Computed values

Crystal; Case; Method; Cell parameter a [angstrom]; Mean dopant-site bond length (CN = 8) [angstrom]; Volume change per atom [%]
full-Heusler FeCo₂Ge; Si incorporated on the Co sublattice, 1 in every 16 substituted; r2SCAN meta-GGA; 5.732; 2.535; 1.515